Computed values

When C24H18N6 (space group P-1) (at 0.5 GPa) is calculated with Hartree-Fock, the calculated electronic band gap is 5.38 eV.
When SrGe₂P₂ (space group R3̄m) (+1.5% axial strain along [0001] at fixed cross-section) is calculated with LDA, the calculated electronic band gap is 0.00 eV.
We ran DD-RSH-CAM on alpha-PbO2-type germanium(IV) oxide and found that its calculated electronic band gap is 5.67 eV. Experimentally, GeO2 (amorphous) has an optical gap of 5.6 eV (absorption edge, fused glass).
We ran HSE06 on B₅PAs₃Sb (space group R3m) (under biaxial strain of +0.5% in the (0001) plane) and found that its calculated electronic band gap is 1.13 eV.